Calculated properties

* Nb1 P3 Ta2, (10-10)-oriented film, ~10 Å thick ({11-20} of the parent hexagonal lattice), outermost Ta replaced by Ti: DFT-HSE06 electronic DOS in a window of about ±0.2 eV centered on the Fermi energy 0.455 states/eV per atom
* Au2 Cu1 Pd2 (C2/m), (1 1 0) facet, 14.1 Å thick layer: DFT-PBEsol electronic DOS in a window of about ±0.2 eV centered on the Fermi energy 0.545 states/eV per atom
* Sr2Ag (I4/mcm): DFT-r2SCAN electronic DOS in a window of about ±0.2 eV centered on the Fermi energy 0.805 states/eV per atom
* Mg2Sc3Pd4 (P-3m1): DFT-r2SCAN electronic DOS in a window of about ±0.2 eV centered on the Fermi energy 0.700 states/eV per atom
* BaNiZnAs2 (I-4m2): vdW-DF electronic DOS in a window of about ±0.2 eV centered on the Fermi energy 0.586 states/eV per atom
* Ge1 In1 Mg2 Sr1 (I4mm), (1 0 0) facet, 4.5 Å thick layer: DFT (LDA) electronic DOS in a window of about ±0.2 eV centered on the Fermi energy 0.460 states/eV per atom
* Nb2 Ni1 S4 Se2 (C2/m), 2D slab, layer count 1: DFT-r2SCAN electronic DOS in a window of about ±0.2 eV centered on the Fermi energy 0.179 states/eV per atom
* Co5 Te6 (R-3), (10-11) facet, 16.2 Å thick layer: SG4 electronic DOS in a window of about ±0.2 eV centered on the Fermi energy 0.843 states/eV per atom
* Ti3Ru (Fm-3m), (110) surface, 4.4 Å film: DFT-PBEsol electronic DOS in a window of about ±0.2 eV centered on the Fermi energy 1.563 states/eV per atom, DOS spin polarization near E<sub>F</sub> 15.07 %, maximum local spin moment 0.733 μB
* Au2 Mg4 Pd1, (0001)-oriented film, thickness ≈ 15 Å, indices referred to the ordered cell: DFT-HSE06 electronic DOS in a window of about ±0.2 eV centered on the Fermi energy 0.321 states/eV per atom
* Mg1 Ni2 Zr1, (010)-oriented film, ≈10-Å-thick layer with the outermost Mg substituted by Cd, indices in the ordered crystal's lattice basis: DFT-r2SCAN electronic DOS in a window of about ±0.2 eV centered on the Fermi energy 0.725 states/eV per atom
* Ca1 Co2 Si2, (100)-oriented film, thickness ~10 Å, Pd replacing the outermost Co atoms: MS0 electronic DOS in a window of about ±0.2 eV centered on the Fermi energy 0.524 states/eV per atom
* Ir2 Si1 (Pnma), (0 0 1) facet, 15.3 Å thick layer: DFT (LDA) electronic DOS in a window of about ±0.2 eV centered on the Fermi energy 0.564 states/eV per atom
* Cu2 Ni1 Sc3 (Cmmm), (0 1 0) facet, 20.2 Å thick layer: DFT-HSE06 electronic DOS in a window of about ±0.2 eV centered on the Fermi energy 0.571 states/eV per atom
* Pd4 Pt1 Ta2 (C2/m): DFT (LDA) electronic DOS in a window of about ±0.2 eV centered on the Fermi energy 0.550 states/eV per atom
* B1 Rh6 Ti2 (Fm-3m), (1 1 1) facet, 13.5 Å thick layer: HISS electronic DOS in a window of about ±0.2 eV centered on the Fermi energy 0.572 states/eV per atom